When an In atom (bonded to 1 H at 1.83 Å and 4 O at 2.02 to 2.19 Å; bonded to the added H; 1.3 Å into the amorphous In3GaZn2O8 from the interface) at an O vacancy with added 2 H (charge +2; 1.3 Å into the amorphous In3GaZn2O8 from the interface) in a stack of a-HfO2/a-In3GaZn2O8 stack is calculated with PBEsol ΔSCF on HSE06 geometries (remark: atoms' shifts narrowly missed their lab check; one small model of the interface), the core-level In 3d binding-energy shift (relative to the same atom without the defect) is 0.39 eV, the initial-state part of the In 3d shift (relative to the same atom without the defect) is 0.54 eV and the final-state (screening) part of the In 3d shift (relative to the same atom without the defect) is -0.15 eV. When an In atom (bonded to 4 O at 2.05 to 2.07 Å; 3.0 Å from the defect's centre; 5.4 Å into the amorphous InGa3Zn2O8 from the other interface) at an O vacancy with added 2 H (charge +4; 6.2 Å into the amorphous InGa3Zn2O8 from the interface) in a stack of a-HfO2/a-InGa3Zn2O8 stack is calculated with r²SCAN ΔSCF on HSE06 geometries (remark: atoms' shifts narrowly missed their lab check; one small model of the interface; includes a wider rearrangement of the stack; atoms move off their sites; the passivant doesn't stay bonded at the defect), the core-level In 3d binding-energy shift (relative to the same atom without the defect) is 0.78 eV. When an In atom (neighbours O at 2.08, 2.12, 2.16, 2.19 and 2.23 Å; nearest metal In at 3.23 Å; 3.54 Å from the defect) at an O vacancy (charge +2; the missing O was bonded to 3 In and 1 Ga; nearest metals In at 2.0 Å, In at 2.1 Å, Ga at 2.3 Å, In at 2.5 Å and Ga at 3.3 Å) in amorphous In-Ga oxide (In:Ga = 1:1) is calculated with r²SCAN ΔSCF (remark: not checked against measurements; a learned potential made the glass; without the cell's charged background, about 0.2 eV higher per unit of positive charge), the core-level In 3d binding-energy shift (relative to its element's mean in the defect-free film) is 0.56 eV. When an In atom (with a share of the trapped electrons; neighbours O at 2.25, 2.30, 2.31, 2.40 and 2.64 Å; nearest metal Zn at 3.27 Å; 2.5 Å from the defect) at an O vacancy holding one H (charge -1; as H on metal; the missing O was bonded to 1 In, 1 Ga and 1 Zn; nearest metals Zn at 2.2 Å, Ga at 2.2 Å, In at 2.5 Å, Ga at 2.8 Å and Zn at 3.1 Å) in In-Ga-Zn oxide (amorphous, 1:4:1 metal atomic ratio) is calculated with HSE06 ΔSCF on r²SCAN geometries (remark: not checked against measurements; a learned potential made the glass; it may ionize in a larger cell; metals trap two of the electrons, and in HSE06 such forms are almost never as stable as charge +1; without the cell's charged background, about 0.2 eV higher per unit of positive charge), the core-level In 3d binding-energy shift (relative to its element's mean in the defect-free film) is -1.63 eV. We ran HSE06 ΔSCF on r²SCAN geometries on an In atom (with a share of the trapped electrons; neighbours O at 2.17, 2.18, 2.23 and 2.28 Å; nearest metal In at 2.90 Å; 1.86 Å from the defect) at an O vacancy holding one H (charge -1; as H on metal; the missing O was bonded to 2 In and 1 Zn; nearest metals In at 1.8 Å, In at 1.9 Å, Zn at 2.2 Å, Ga at 2.8 Å and Ga at 3.0 Å) in amorphous form of InGaZnO4 (remark: not checked against measurements; a learned potential made the glass; the structure isn't a minimum in HSE06; it may ionize in a larger cell; metals trap two of the electrons, and in HSE06 such forms are almost never as stable as charge +1; without the cell's charged background, about 0.2 eV higher per unit of positive charge) and found that its core-level In 3d binding-energy shift (relative to its element's mean in the defect-free film) is -0.49 eV. When an In atom (with a share of the trapped electrons; neighbours O at 2.12, 2.14, 2.20 and 2.27 Å; nearest metal In at 2.78 Å; 6.19 Å from the defect) at interstitial H (charge -1; as a hydroxyl; nearest metals Ga at 2.3 Å, Ga at 2.5 Å, Ga at 2.5 Å, Ga at 2.6 Å and In at 3.0 Å) in amorphous In-Ga-O with In:Ga = 1:2 is calculated with LAK ΔSCF on r²SCAN geometries (remark: not checked against measurements; a learned potential made the glass; metals trap two of the electrons, and in HSE06 such forms are almost never as stable as charge +1; includes a lasting rearrangement of the glass; without the cell's charged background, about 0.2 eV higher per unit of positive charge), the core-level In 3d binding-energy shift (relative to its element's mean in the defect-free film) is -0.60 eV. When an In atom (neighbours O at 2.03, 2.07, 2.14, 2.21 and 2.28 Å; nearest metal In at 3.08 Å; 2.16 Å from the defect) at an O vacancy (charge +2; the missing O was bonded to 4 In; nearest metals In at 2.1 Å, In at 2.2 Å, In at 2.5 Å, In at 2.6 Å and Zn at 3.4 Å) in In-Ga-Zn oxide (amorphous, 10:1:1 metal atomic ratio) is calculated with HSE06 ΔSCF on r²SCAN geometries (remark: not checked against measurements; a learned potential made the glass; without the cell's charged background, about 0.2 eV higher per unit of positive charge), the core-level In 3d binding-energy shift (relative to its element's mean in the defect-free film) is 0.39 eV. We ran HSE06 ΔSCF on r²SCAN geometries on an In atom (neighbours O at 2.09, 2.10, 2.14, 2.18 and 2.24 Å; nearest metal In at 3.17 Å; 2.1 Å from the defect) at an O vacancy (charge +2; the missing O was bonded to 4 In; nearest metals In at 2.1 Å, In at 2.4 Å, In at 2.6 Å, In at 3.1 Å and In at 3.1 Å) in amorphous In-Zn-O with In:Zn = 5:1 (remark: not checked against measurements; a learned potential made the glass; without the cell's charged background, about 0.2 eV higher per unit of positive charge) and found that its core-level In 3d binding-energy shift (relative to its element's mean in the defect-free film) is 0.52 eV.